Simulation summary

Task: estimate the DFT-HSE06 result for Ag2ZnSiO4 (No. 7) (+1.5% biaxial strain in the (010) plane, other dimensions held).
Answer: calculated min. direct gap 2.318 eV

Task: estimate the DFT-HSE06 result for TiC (titanium carbide) (No. 194) (at 4 GPa).
Answer: average DOS within approximately ±0.2 eV of the Fermi level 0.166 states/eV per atom and avg. Fermi velocity v_F 6.187 10⁵ m/s